First-principles data

Compound  Theory  Bulk modulus B<sub>0</sub> [GPa]
α-N<sub>2</sub>SZr<sub>2</sub>  r2SCAN  168